Computed values

Q: What does PET-OMat-S (machine-learned potential) give for PdPtFe2 in Pmmm (remark: without LO-TO splitting)?
A: The top zone-centre optical mode is 254 cm⁻¹.

Q: What does DFT (PBE) give for a (10-10) slab of SnPbS2 in R-3m (7.3 Å film)?
A: The EA is 4.19 eV.

Q: What does MS2 give for a (010) slab of AlGa2P3 in Imm2 (17.5 Å film) (remark: doubtful: it includes the strain energy of another functional's geometry)?
A: The surface energy is 0.87 J/m^2.

Q: What does DFT-LDA give for titanium replacing yttrium (site 2 of 2) in InSc2Y2N5 in R3m (12.5% Ti)?
A: The calculated largest energy gap near the Fermi level is 0.488 eV and the calculated energy gap between occupied and unoccupied states is 0.000 eV.